GGA-PBEsol gives CaAgBi (space group P63mc) (at p = 2 GPa) a theoretical E_gap of 0.00 eV.
HSE gives Ba2MgZnN (space group P4/mmm) a theoretical E_gap of 0.00 eV.
HSE predicts that K2RuH6 (space group P-3m1) has a theoretical E_gap of 1.66 eV.
evGW0@r2SCAN gives mercury chromite (space group I41/amd) (-3% (100) biaxial strain) a theoretical E_gap of 1.78 eV.
GGA-PBEsol gives Zr4Au (space group C2/m) a theoretical E_gap of 0.00 eV.
PBE0-1/3 predicts that ErSeBr (space group Pmmn) (remark: not the ground state) has a theoretical E_gap of 4.37 eV.
HISS predicts that SrAg4Zn (space group P-6m2) (under biaxial strain of +3% in the (0001) plane, other dimensions fixed) has a theoretical E_gap of 0.00 eV.
HSE gives Au7Si2 (space group P-3m1) a theoretical E_gap of 0.00 eV.
r2SCAN+D3(BJ) gives W3Si2 (space group P4/mbm) a theoretical E_gap of 0.00 eV.
HSE gives KGeO (space group I4/mmm) (with the lattice vectors of RbGeO) a theoretical E_gap of 0.00 eV.
GGA-PBEsol predicts that UTcC2 (space group Pnma) ([001], [100] shear strain component = +4.5%) has a theoretical E_gap of 0.00 eV.
HISS gives CO2 (space group Pbcn) a theoretical E_gap of 9.33 eV.
HSE predicts that BaRu2GeP (space group I4mm) has a theoretical E_gap of 0.00 eV.
LDA predicts that Zr8C4O (space group P-4m2) (+1.5% (001) biaxial strain) has a theoretical E_gap of 0.00 eV.
optB88-vdW gives Mg4IrNiIn2 (space group P-6m2) (on the lattice of Mg4IrPtIn2) a theoretical E_gap of 0.00 eV.
MS1 gives ZrTaGaC (space group P-3m1) a theoretical E_gap of 0.00 eV.